Task: estimate the r²SCAN+rVV10 result for the reaction Si-O + CH3OH → Si-OCH3 + H-O of one molecule with one Si-O bond in OSG network (SiCOH) of composition Si27C18O45H54 with 1.5 silicon atoms per CH3 group (at one Si–O–Si bridge of 126° chosen for a low-energy transition state and product, scissile bond 1.63 Å, 4 O around the attacked Si, 2 Si around the leaving O) (remark: the glass is a bond-switching model).
Answer: ΔZPE of the pre-reaction complex (vs. free molecule + bare glass) 0.05 eV, transition-state ΔZPE with respect to the free molecule and the bare glass -0.04 eV and zero-point vibrational energy correction to the reaction energy (isolated molecule and bare glass as reactants) 0.05 eV